Calculated properties

layer of Si₅Ge₃ grown on Ge₃Sn that is strained by −1.2% by our DFT code (PBE) (remark: positive if it keeps its carrier in the second material) => valence band offset 0.554 eV, ΔEc 0.291 eV
In₄PAs₃-on-AlGaSb₂ stack (AlGaSb₂ strain −1%, anion-first sequence) by HSE06 with PBE spin-orbit shift and PBE potential alignment (remark: positive if it keeps its carrier in the second material) => valence band offset 0.431 eV, ΔEc -0.802 eV
Si₃Ge/Si (Al–P pairs, ε_Si = −1%) by VASP (PBE) (remark: positive if it keeps its carrier in the second material) => valence band offset 0.463 eV, ΔEc -0.692 eV
cation-first AlSb-on-GaSb heterojunction at a strain of +1% by VASP (LAK) (remark: positive if it keeps its carrier in the second material) => valence band offset 0.513 eV, ΔEc 0.524 eV
cation-first GaInP₂-on-Ga₃InAs₄ heterojunction at a strain of +0% by our DFT code (r2SCAN) (remark: positive if it keeps its carrier in the second material) => valence band offset 0.174 eV, ΔEc 0.539 eV
Al3InAs4 on Ge7Sn at +0.2% strain, anion first by VASP (LAK) (remark: positive if it keeps its carrier in the second material) => valence band offset 0.807 eV, ΔEc 1.18 eV
Al3InAsSb3 on Ga3InSb4 at +0% strain, cation first by VASP (LAK) (remark: positive if it keeps its carrier in the second material) => valence band offset 0.412 eV, ΔEc 0.225 eV
cation-first InAs-on-GaIn₃PAs₃ heterojunction at a strain of +1% by HSE06 with PBE spin-orbit shift and PBE potential alignment (remark: positive if it keeps its carrier in the second material) => valence band offset -0.134 eV, ΔEc -0.161 eV
Al2Ga2PSb3 on Ga3InAs4 at +1% strain, cation first by our DFT code (PBE) (remark: positive if it keeps its carrier in the second material) => valence band offset -0.313 eV, ΔEc 0.384 eV
AlIn3As4 on AlGa3Sb4 at +0% strain, anion first by our DFT code (PBE) (remark: positive if it keeps its carrier in the second material) => valence band offset 0.471 eV, ΔEc -0.644 eV
cation-first CdS-on-Ga₃InAs₄ heterojunction at a strain of +1% by VASP (LAK) (remark: positive if it keeps its carrier in the second material) => valence band offset 1.67 eV, ΔEc -0.523 eV
SiGe3 on SiGe at +2.2% strain, with Ga–Sb pairs by HSE06 with PBE spin-orbit shift and PBE potential alignment (remark: positive if it keeps its carrier in the second material) => valence band offset 0.429 eV, ΔEc -0.338 eV